Simulation summary

Crystal	Functional	Remark	Result
a single Nb adatom on Al(111)	transition-state theory on RPBE with r2SCAN+rVV10's prefactor	the same calculation in r2SCAN+rVV10 missed its lab check on barriers; functionals disagree on its spin; only a scale, as the barrier is under 3 kT	Γ_hop per path in the easiest direction at 400 °C 2.1e+11 s⁻¹
isolated Pb adatom on the bare RuAl(110) surface	transition-state theory on r2SCAN+rVV10 with rev-vdW-DF2's prefactor	this method missed its lab check on barriers; the program warned about an electronic state; the slab's magnetism may be an artefact; the prefactor is assumed, and may be tenfold off	Γ_hop per path in the easiest direction at 25 °C 1500 s⁻¹; Γ_hop per path in the easiest direction at 100 °C 110000 s⁻¹; Γ_hop per path in the easiest direction at 250 °C 1.6e+07 s⁻¹; Γ_hop per path in the easiest direction at 400 °C 2.4e+08 s⁻¹
single W adatom on N-covered Ru(0001) (θ_N = 0.25 ML)	transition-state theory on PBEsol	not checked against measurements; the added element's arrangement is assumed	Γ_hop per path in the easiest direction at 25 °C 0.10 s⁻¹; Γ_hop per path in the easiest direction at 100 °C 51 s⁻¹; Γ_hop per path in the easiest direction at 250 °C 62000 s⁻¹; Γ_hop per path in the easiest direction at 400 °C 3.1e+06 s⁻¹
isolated W adatom on Ta(110) with 25% Au in the top layer	transition-state theory on RPBE with r2SCAN+rVV10's prefactor	not checked against measurements; the added element's arrangement is assumed	Γ_hop per path in the easiest direction at 25 °C 1.1e-11 s⁻¹; Γ_hop per path in the easiest direction at 100 °C 5.6e-07 s⁻¹; Γ_hop per path in the easiest direction at 250 °C 0.13 s⁻¹; Γ_hop per path in the easiest direction at 400 °C 120 s⁻¹
one adsorbed C atom on an Au(100) substrate	transition-state theory on PBEsol with r2SCAN+rVV10's prefactor	the same calculation in r2SCAN+rVV10 missed its lab check on barriers	Γ_hop per path in the easiest direction at 25 °C 5.5 s⁻¹; Γ_hop per path in the easiest direction at 100 °C 1400 s⁻¹; Γ_hop per path in the easiest direction at 250 °C 750000 s⁻¹; Γ_hop per path in the easiest direction at 400 °C 2.4e+07 s⁻¹
isolated Ti adatom on strained Cu(100) (in-plane εxx = εyy = −3%)	transition-state theory on PBEsol with r2SCAN+rVV10's prefactor	not checked against measurements	Γ_hop per path in the easiest direction at 25 °C 13000 s⁻¹; Γ_hop per path in the easiest direction at 100 °C 620000 s⁻¹; Γ_hop per path in the easiest direction at 250 °C 5.3e+07 s⁻¹; Γ_hop per path in the easiest direction at 400 °C 6.2e+08 s⁻¹
one adsorbed Na atom on an Rh(110) substrate	transition-state theory on r2SCAN+rVV10 with PBEsol's prefactor	this method missed its lab check on barriers; the slab's magnetism may be an artefact	Γ_hop per path in the easiest direction at 25 °C 5.9e+10 s⁻¹
single F atom adsorbed on monolayer MoSe2	transition-state theory on r2SCAN+rVV10	this method missed its lab check on barriers; the program warned about an electronic state	Γ_hop per path in the easiest direction at 25 °C 6.3e+06 s⁻¹; Γ_hop per path in the easiest direction at 100 °C 1e+08 s⁻¹; Γ_hop per path in the easiest direction at 250 °C 2.6e+09 s⁻¹; Γ_hop per path in the easiest direction at 400 °C 1.6e+10 s⁻¹
one adsorbed Pd atom on an Zn(0001) substrate	transition-state theory on PBEsol with r2SCAN+rVV10's prefactor	the same calculation in r2SCAN+rVV10 missed its lab check on barriers; only a scale, as the barrier is under 3 kT	Γ_hop per path in the easiest direction at 25 °C 3.2e+11 s⁻¹; Γ_hop per path in the easiest direction at 100 °C 4.6e+11 s⁻¹; Γ_hop per path in the easiest direction at 250 °C 7.2e+11 s⁻¹; Γ_hop per path in the easiest direction at 400 °C 9.1e+11 s⁻¹
isolated Ni adatom on the bare InP(110) surface	transition-state theory on rev-vdW-DF2 with r2SCAN+rVV10's prefactor	the same calculation in r2SCAN+rVV10 missed its lab check on barriers; the adatom is metastable, as it's lower once it enters or rearranges the surface; it lies within the top layers, so is no ordinary adatom	Γ_hop per path in the easiest direction at 25 °C 120000 s⁻¹; Γ_hop per path in the easiest direction at 100 °C 4e+06 s⁻¹; Γ_hop per path in the easiest direction at 250 °C 2.1e+08 s⁻¹; Γ_hop per path in the easiest direction at 400 °C 1.9e+09 s⁻¹
a single Zn adatom on bare ZrN(100)	transition-state theory on r2SCAN+rVV10	this method missed its lab check on barriers; the program warned about an electronic state	Γ_hop per path in the easiest direction at 25 °C 4.8e+08 s⁻¹; Γ_hop per path in the easiest direction at 100 °C 2.6e+09 s⁻¹; Γ_hop per path in the easiest direction at 250 °C 1.8e+10 s⁻¹; Γ_hop per path in the easiest direction at 400 °C 5.1e+10 s⁻¹
lone Ta adatom on otherwise adsorbate-free α-Al2O3(0001)	transition-state theory on HSE06//r2SCAN+rVV10 with r2SCAN+rVV10's prefactor	the same calculation in r2SCAN+rVV10 missed its lab check on barriers; assumes that the spin changes freely along the path	Γ_hop per path in the easiest direction at 25 °C 4e-10 s⁻¹; Γ_hop per path in the easiest direction at 100 °C 1.1e-05 s⁻¹; Γ_hop per path in the easiest direction at 250 °C 1.3 s⁻¹; Γ_hop per path in the easiest direction at 400 °C 860 s⁻¹
isolated Mn adatom on the bare GaAs(110) surface	transition-state theory on HSE06//r2SCAN+rVV10 with r2SCAN+rVV10's prefactor	the same calculation in r2SCAN+rVV10 missed its lab check on barriers	Γ_hop per path in the easiest direction at 25 °C 200000 s⁻¹; Γ_hop per path in the easiest direction at 100 °C 5.3e+06 s⁻¹; Γ_hop per path in the easiest direction at 250 °C 2.2e+08 s⁻¹; Γ_hop per path in the easiest direction at 400 °C 1.7e+09 s⁻¹
single Hf adatom on bare CoSi2(111), ending in a Si-Co-Si trilayer	transition-state theory on RPBE with r2SCAN+rVV10's prefactor	the same calculation in r2SCAN+rVV10 missed its lab check on barriers	Γ_hop per path in the easiest direction at 25 °C 6.2e-15 s⁻¹; Γ_hop per path in the easiest direction at 100 °C 1.5e-09 s⁻¹; Γ_hop per path in the easiest direction at 250 °C 0.0021 s⁻¹; Γ_hop per path in the easiest direction at 400 °C 5.2 s⁻¹
a single Cl adatom on Pt(100)	transition-state theory on RPBE with r2SCAN+rVV10's prefactor	the same calculation in r2SCAN+rVV10 missed its lab check on barriers	Γ_hop per path in the easiest direction at 25 °C 8.2e+07 s⁻¹; Γ_hop per path in the easiest direction at 100 °C 7.6e+08 s⁻¹; Γ_hop per path in the easiest direction at 250 °C 9.7e+09 s⁻¹; Γ_hop per path in the easiest direction at 400 °C 4e+10 s⁻¹
adsorbed Bi monomer on clean W2N(001) in the tetragonal β-Mo2N-type phase	transition-state theory on r2SCAN+rVV10 with rev-vdW-DF2's prefactor	this method missed its lab check on barriers; the slab's magnetism may be an artefact; the surface is metastable, as it has a lower form	Γ_hop per path in the easiest direction at 25 °C 6.4e-15 s⁻¹; Γ_hop per path in the easiest direction at 100 °C 1.4e-09 s⁻¹; Γ_hop per path in the easiest direction at 250 °C 0.0018 s⁻¹; Γ_hop per path in the easiest direction at 400 °C 4.4 s⁻¹
one Pd adatom on bare α-quartz SiO2(0001) with a siloxane-closed (Si–O–Si) termination	transition-state theory on r2SCAN+rVV10	this method missed its lab check on barriers; only a scale, as the barrier is under 3 kT	Γ_hop per path in the easiest direction at 25 °C 2.8e+11 s⁻¹; Γ_hop per path in the easiest direction at 100 °C 3.7e+11 s⁻¹; Γ_hop per path in the easiest direction at 250 °C 5e+11 s⁻¹; Γ_hop per path in the easiest direction at 400 °C 6e+11 s⁻¹
a single Ag adatom on bare InAs(110)	transition-state theory on HSE06//r2SCAN+rVV10 with r2SCAN+rVV10's prefactor	the same calculation in r2SCAN+rVV10 missed its lab check on barriers	Γ_hop per path in the easiest direction at 25 °C 6.8e+07 s⁻¹; Γ_hop per path in the easiest direction at 100 °C 5e+08 s⁻¹; Γ_hop per path in the easiest direction at 250 °C 4.9e+09 s⁻¹; Γ_hop per path in the easiest direction at 400 °C 1.8e+10 s⁻¹
lone Au adatom on biaxially stretched single-layer WS2 (1.5% tensile strain)	transition-state theory on PBEsol	the same calculation in r2SCAN+rVV10 missed its lab check on barriers; the prefactor is assumed, and may be tenfold off; only a scale, as the barrier is under 3 kT	Γ_hop per path in the easiest direction at 25 °C 4.4e+12 s⁻¹; Γ_hop per path in the easiest direction at 100 °C 5.9e+12 s⁻¹; Γ_hop per path in the easiest direction at 250 °C 8.9e+12 s⁻¹; Γ_hop per path in the easiest direction at 400 °C 1.2e+13 s⁻¹
a single Co adatom on two layers of pseudomorphic Pt on Ir(111)	transition-state theory on PBEsol with r2SCAN+rVV10's prefactor	not checked against measurements; the added element's arrangement is assumed	Γ_hop per path in the easiest direction at 25 °C 1.5e+09 s⁻¹; Γ_hop per path in the easiest direction at 100 °C 6.4e+09 s⁻¹; Γ_hop per path in the easiest direction at 250 °C 3.4e+10 s⁻¹; Γ_hop per path in the easiest direction at 400 °C 8.7e+10 s⁻¹